Calculated properties

| Formula | System | Functional | Remark | Result |
|---|---|---|---|---|
| P21/c Hf0.5Zr0.5O2 with 6.25% of the cations replaced by Gd, charge-balanced by O vacancies at 1.56% site concentration | in-plane cell vectors of the polar phase's (001) plane scaled by +1% biaxial strain, own orientation of lowest energy, one special quasi-random Hf15Zr15Gd2O63 cell | DFT (PBEsol) | not checked against measurements | mean strain-clamped static permittivity, electronic plus ionic 19.8; clamped static out-of-plane κ for the long axis along the film normal and the 2-fold axis in the film plane 16.7; ε_∞ (mean) 5.07; lowest eigenvalue of the clamped static dielectric tensor 16.4; ε_2^S (static, ε_1^S ≤ ε_2^S ≤ ε_3^S, principal values) 21.2; largest principal static dielectric constant at fixed strain 21.7 |
| t-Hf0.5Zr0.5O2:Ga (P42/nmc) with 6.25% Ga on the cation sublattice and 1.56% charge-compensating V_O on the O sublattice | in-plane cell vectors of the polar phase's (111) plane scaled by +2% biaxial strain, own orientation of lowest energy, one special quasi-random Hf15Zr15Ga2O63 cell | DFT (LDA) | the same calculation in r2SCAN+rVV10 missed its lab check; the tetragonal cell is distorted, and is tetragonal only on average | mean strain-clamped static permittivity, electronic plus ionic 37.1; zero-frequency out-of-plane permittivity, strain-clamped, with the fourfold axis roughly 55° from the film normal 32.9; lowest eigenvalue of the clamped static dielectric tensor 19.4; ε_2^S (static, ε_1^S ≤ ε_2^S ≤ ε_3^S, principal values) 44.4; largest principal static dielectric constant at fixed strain 47.4 |
| t-Hf0.5Zr0.5O2:Sc (P42/nmc) with 12.5% Sc on the cation sublattice and 3.12% charge-compensating V_O on the O sublattice | in-plane cell vectors of the polar phase's (111) plane scaled by 0% biaxial strain, own orientation of lowest energy, one special quasi-random Hf14Zr14Sc4O62 cell | DFT (LDA) | the same calculation in r2SCAN+rVV10 missed its lab check | mean strain-clamped static permittivity, electronic plus ionic 39.7; zero-frequency out-of-plane permittivity, strain-clamped, with the fourfold axis roughly 55° from the film normal 36.6; lowest eigenvalue of the clamped static dielectric tensor 21.5; ε_2^S (static, ε_1^S ≤ ε_2^S ≤ ε_3^S, principal values) 43.3; largest principal static dielectric constant at fixed strain 54.3 |
| P21/c Hf0.5Zr0.5O2 with 3.12% of the cations replaced by Ca, charge-balanced by O vacancies at 1.56% site concentration | in-plane cell vectors of the polar phase's (001) plane scaled by +3% biaxial strain, own orientation of lowest energy, one special quasi-random Zr16Hf15CaO63 cell | DFT (PBEsol) | not checked against measurements | mean strain-clamped static permittivity, electronic plus ionic 19.7; low-frequency clamped dielectric constant normal to the film, long and twofold axes in-plane 21.5; ε_∞ (mean) 5.04; lowest eigenvalue of the clamped static dielectric tensor 16.8; ε_2^S (static, ε_1^S ≤ ε_2^S ≤ ε_3^S, principal values) 20.6; largest principal static dielectric constant at fixed strain 21.6 |
| Ti-doped t-ZrO2 (P42/nmc, 6.25% Ti on cation sites) | in-plane cell vectors of the polar phase's (111) plane scaled by -2% biaxial strain, own orientation of lowest energy, one special quasi-random Zr30Ti2O64 cell | r2SCAN+rVV10 | this method missed its lab check; linear only in small fields | mean strain-clamped static permittivity, electronic plus ionic 43.0; zero-frequency out-of-plane permittivity, strain-clamped, with the fourfold axis roughly 55° from the film normal 53.5; lowest eigenvalue of the clamped static dielectric tensor 19.1; ε_2^S (static, ε_1^S ≤ ε_2^S ≤ ε_3^S, principal values) 43.0; largest principal static dielectric constant at fixed strain 67.0 |
| t-Hf0.5Zr0.5O2:Sr (P42/nmc) with 3.12% Sr on the cation sublattice and 1.56% charge-compensating V_O on the O sublattice | in-plane cell vectors of the polar phase's (111) plane scaled by +2% biaxial strain, own orientation of lowest energy, one special quasi-random Zr16Hf15SrO63 cell | DFT (LDA) | the same calculation in r2SCAN+rVV10 missed its lab check; the tetragonal cell is distorted, and is tetragonal only on average | mean strain-clamped static permittivity, electronic plus ionic 38.7; zero-frequency out-of-plane permittivity, strain-clamped, with the fourfold axis roughly 55° from the film normal 28.8; lowest eigenvalue of the clamped static dielectric tensor 22.2; ε_2^S (static, ε_1^S ≤ ε_2^S ≤ ε_3^S, principal values) 35.5; largest principal static dielectric constant at fixed strain 58.3 |
| Hf0.5Zr0.5O2:Y (Pca2₁, 6.25% cation-site substitution, 1.56% of O sites vacant for charge balance) | (111)-oriented film at +3% biaxial strain, single Hf15Zr15Y2O63 special quasirandom structure | r2SCAN+rVV10 | not checked against measurements | mean strain-clamped static permittivity, electronic plus ionic 29.7; film k value (static, out-of-plane, fixed strain) 28.2; ε_∞ (mean) 4.79; ε_aa(0) at fixed strain, a being the long axis 21.6; static dielectric constant along b at fixed strain 30.3; static dielectric constant along the polar c axis at fixed strain 37.0 |
| t-ZrO2:Cr (P42/nmc) with 12.5% Cr on the cation sublattice and 3.12% charge-compensating V_O on the O sublattice | 0 GPa, Zr28Cr4O62 quasirandom supercell, single configuration | DFT (LDA) | the same calculation in r2SCAN+rVV10 missed its lab check; the tetragonal cell is distorted, and is tetragonal only on average; the gap is narrow, which makes responses unsure | mean strain-clamped static permittivity, electronic plus ionic 28.4; lowest eigenvalue of the clamped static dielectric tensor 22.8; ε_2^S (static, ε_1^S ≤ ε_2^S ≤ ε_3^S, principal values) 27.2; largest principal static dielectric constant at fixed strain 35.2 |
| ZrO2 in the polar orthorhombic Pca2_1 structure with Gd replacing 6.25% and Sc replacing 6.25% of the cations, charge-balanced by vacancies on 3.12% of the O sites | 0 GPa, Zr28Gd2Sc2O62 quasirandom supercell, single configuration | hybrid DFT (HSE06) | a more distorted form of the stress-free polar phase is lower | mean strain-clamped static permittivity, electronic plus ionic 25.7; ε_aa(0) at fixed strain, a being the long axis 21.2; static dielectric constant along b at fixed strain 25.5; static dielectric constant along the polar c axis at fixed strain 30.4 |
| P21/c ZrO2 with 6.25% of the cations replaced by Al, charge-balanced by O vacancies at 1.56% site concentration | in-plane cell vectors of the polar phase's (001) plane scaled by -2% biaxial strain, own orientation of lowest energy, one special quasi-random Zr30Al2O63 cell | DFT (PBEsol) | not checked against measurements | mean strain-clamped static permittivity, electronic plus ionic 20.3; clamped static out-of-plane κ for the long axis along the film normal and the 2-fold axis in the film plane 17.9; ε_∞ (mean) 5.21; lowest eigenvalue of the clamped static dielectric tensor 16.8; ε_2^S (static, ε_1^S ≤ ε_2^S ≤ ε_3^S, principal values) 21.2; largest principal static dielectric constant at fixed strain 23.1 |
| polar orthorhombic (Pca21) HfO2 with Gd on 6.25% of the cation sites and Nb on 6.25% of the cation sites | stress-free, one quasi-random Hf28Gd2Nb2O64 cell | DFT (LDA) | - | mean strain-clamped static permittivity, electronic plus ionic 22.4; ε_aa(0) at fixed strain, a being the long axis 20.0; static dielectric constant along b at fixed strain 25.0; static dielectric constant along the polar c axis at fixed strain 22.2 |
| t-Hf0.5Zr0.5O2:La (P42/nmc) with 12.5% La on the cation sublattice and 3.12% charge-compensating V_O on the O sublattice | in-plane cell vectors of the polar phase's (001) plane scaled by 0% biaxial strain, own orientation of lowest energy, one special quasi-random Hf14Zr14La4O62 cell | DFT (LDA) | the same calculation in r2SCAN+rVV10 missed its lab check; the tetragonal cell is distorted, and is tetragonal only on average | mean strain-clamped static permittivity, electronic plus ionic 33.4; strain-clamped static relative permittivity normal to the film, fourfold axis perpendicular to the film normal 32.0; lowest eigenvalue of the clamped static dielectric tensor 29.9; ε_2^S (static, ε_1^S ≤ ε_2^S ≤ ε_3^S, principal values) 32.4; largest principal static dielectric constant at fixed strain 37.8 |
| t-Hf0.5Zr0.5O2:Er (P42/nmc) with 6.25% Er on the cation sublattice and 1.56% charge-compensating V_O on the O sublattice | in-plane cell vectors of the polar phase's (111) plane scaled by -2% biaxial strain, own orientation of lowest energy, one special quasi-random Hf15Zr15Er2O63 cell | DFT (PBEsol) | the same calculation in r2SCAN+rVV10 missed its lab check; the tetragonal cell is distorted, and is tetragonal only on average | mean strain-clamped static permittivity, electronic plus ionic 35.4; zero-frequency out-of-plane permittivity, strain-clamped, with the fourfold axis roughly 55° from the film normal 39.3; lowest eigenvalue of the clamped static dielectric tensor 21.0; ε_2^S (static, ε_1^S ≤ ε_2^S ≤ ε_3^S, principal values) 38.1; largest principal static dielectric constant at fixed strain 47.1 |
| rutile TiO2 with 2 Sc for Ti and 2 interstitial H in 8 formula units | lowest arrangement found, stress-free, space group P1, the ideal rutile cell's axes a ≤ b, single domain at 0 K and fixed strain | DFT (LDA) | the same calculation in r2SCAN+rVV10 missed its lab check; undoped rutile TiO2 comes out much too soft | average static dielectric constant 46.6; static dielectric tensor component ε_aa 44.1; static dielectric constant along b 49.3; zero-frequency relative permittivity for E ∥ c 46.5 |
| (La, Nb) co-doped monoclinic ZrO2 (P21/c) with 6.25% La and 6.25% Nb on the cation sites | 0 GPa, Zr28La2Nb2O64 quasirandom supercell, single configuration | r2SCAN+rVV10 | - | mean strain-clamped static permittivity, electronic plus ionic 21.8; lowest eigenvalue of the clamped static dielectric tensor 17.3; ε_2^S (static, ε_1^S ≤ ε_2^S ≤ ε_3^S, principal values) 23.3; largest principal static dielectric constant at fixed strain 24.8 |
| Ruddlesden-Popper Ba3Ti2O7 | (001) film at -2% biaxial strain, space group I4/mmm, the ideal Ruddlesden-Popper cell's axes a ≤ b, single domain at 0 K and fixed strain | r2SCAN+rVV10 with PBEsol's Born charges and ε∞ | this method missed its lab check | average static dielectric constant 206; static dielectric constant ε_s normal to the film plane 34.9; static dielectric tensor component ε_aa 291; static dielectric constant along b 291; zero-frequency relative permittivity for E ∥ c 34.9 |